DFT results

## Cr$_{3}$B$_{2}$ (chromium boride) [P4/mbm], neutral interstitial hydrogen atom (H$_\text{i}$), B-rich environment, 30 atoms per supercell
PET-MAD-S 1.6 (machine-learned potential) results
defect formation energy: 0.59 eV

## Ca-Ag-Al compound Ca$_{3}$Ag$_{2}$Al$_{9}$ [C2/m], germanium replacing aluminum (GeAl) (8-fold site), site fraction 1/18
DFT-HSE06 results
substitutional energy: 0.31 eV

## Pd-Au compound PdAu$_{3}$ [Pmm2]
DFT-r2SCAN results
cell parameter a: 2.888 Å
b lattice parameter: 4.774 Å
c-axis length: 4.894 Å

## Sr-Mg-La-In compound SrMgLaIn, thin (110)-oriented layer, ≈14 Å thick, In → Hg substitution at the outermost In sites
DFT-HSE06 results
E$_{vac}$ − E$_{F}$: 2.94 eV

## Mg-La compound Mg$_{3}$La [P6$_{3}$/mmc], (0001) slab, film thickness 5.2 Å
DFT-PBEsol results
density of states N(E) averaged over approximately E$_{F}$ ± 0.2 eV: 1.116 states/eV per atom

## Mo$_{3}$Ge$_{2}$Si$_{4}$ [I4/mmm], (101) slab, film thickness 9.6 Å
DFT-r2SCAN results
theoretical VBM–CBM gap: 0.00 eV

## Fe-Co-Pt compound Fe$_{9}$CoPt$_{2}$ [P4/mmm], manganese replacing iron (MnFe) (site 3 of 4), site fraction 1/18
DFT-r2SCAN results
density of states N(E) averaged over approximately E$_{F}$ ± 0.4 eV: 0.521 states/eV per atom
spin polarization near the Fermi level: -49.89 %
total magnetization of the cell: 57.09 μ_B
largest on-site spin moment: 3.612 μ_B

## Mg-Y-Pt-Pd compound Mg$_{3}$Y$_{3}$PtPd$_{2}$ [P31m]
r2SCAN+SOC results
density of states N(E) averaged over approximately E$_{F}$ ± 0.4 eV: 0.681 states/eV per atom

## Fe-Co-Pd compound FeCo$_{6}$Pd [P3m1], (11-20) slab, film thickness 3.8 Å
DFT-r2SCAN results
net magnetic moment μ: 1.92 Bohr magnetons per atom

## Eu-Ca-Sn-Pb compound Eu$_{2}$Ca$_{4}$Sn$_{5}$Pb$_{3}$ [C2]
DFT-r2SCAN results
average volume per atom: 31.9 Å³/atom

## Mn-Pt-Al compound MnPt$_{2}$Al$_{4}$ [R-3m], (10-11) slab, film thickness 10.8 Å
DFT-PBEsol results
γ$_{surf}$: 1.90 J/m²

## Ca-Cu-Al compound Ca$_{3}$Cu$_{2}$Al$_{7}$ [C2/m], silver replacing copper (AgCu), site fraction 1/6
DFT-HSE06 results
density of states N(E) averaged over approximately E$_{F}$ ± 0.4 eV: 0.319 states/eV per atom

## VTaO$_{4}$ (vanadium tantalum oxide) [P2$_{1}$/c], (010) slab, film thickness 9.4 Å
DFT-HSE06 results
theoretical VBM–CBM gap: 2.57 eV

## Zn$_{3}$SnSe$_{4}$ (zinc tin selenide) [I-42m]
DFT-r2SCAN results
average volume per atom: 25.9 Å³/atom

## La$_{5}$Pb$_{3}$C (lanthanum lead carbide) [P6$_{3}$/mcm], nitrogen replacing carbon (NC), site fraction 1/4
DFT-PBEsol results
density of states N(E) averaged over approximately E$_{F}$ ± 0.4 eV: 0.913 states/eV per atom

## RuIr [P-6m2], (11-20) surface, 6.8 Å film
HSE12s results
E$_{vac}$ − E$_{F}$: 4.65 eV

## ThPtIn [P-62m]
DFT-HSE06 results
remark: doubtful: it includes the strain energy of another functional's geometry
E$_{form}$: -1.15 eV per atom

## Rb$_{2}$TeBrCl$_{3}$I$_{2}$ [Cm]
LAK results
remark: doubtful: it includes the strain energy of another functional's geometry
energy of mixing ΔE$_{mix}$ (reference states: Rb$_{2}$TeBr$_{4}$I$_{2}$ and Rb$_{2}$TeCl$_{4}$I$_{2}$, both in space group I4/m): 2.214 meV atom⁻¹

## Tl$_{4}$ZrS$_{4}$ (thallium zirconium sulfide) [C2/m]
r2SCAN+rVV10 results
cell parameter a: 13.95 Å
b lattice parameter: 3.846 Å
c-axis length: 10.43 Å

## Y$_{3}$CoTe (yttrium cobalt telluride) [P2$_{1}$/m], (110) slab, film thickness 10.4 Å
DFT-PBEsol results
density of states N(E) averaged over approximately E$_{F}$ ± 0.2 eV: 1.004 states/eV per atom

## CaZn$_{3}$Ge$_{2}$ (calcium zinc germanide) [C2/m]
DFT-r2SCAN results
cell parameter a: 16.02 Å
b lattice parameter: 4.072 Å
c-axis length: 7.572 Å
D$_{calc}$: 5.664 g/cm^3
nearest-neighbor distance averaged over all atoms: 2.603 Å
β (conventional cell): 115.1 deg

## Pb$_{3}$SnS$_{4}$ (lead tin sulfide) [R-3m], (10-10) slab, film thickness 6.0 Å
WC results
remark: doubtful: the gap is so narrow that the bands may be crossed or inverted
theoretical smallest direct gap: 0.155 eV

## Pt$_{5}$PbSi (platinum lead silicide) [P4/mmm]
r2SCAN+rVV10+SOC results
density of states N(E) averaged over approximately E$_{F}$ ± 0.4 eV: 0.219 states/eV per atom

## DyAgPb [P63mc], (10-10) surface, 4.1 Å film
DFT-PBEsol results
nearest-neighbor distance averaged over all atoms: 2.920 Å
slab thickness d between the centres of the outermost atoms: 2.849 Å
minimum nearest-neighbour distance: 2.790 Å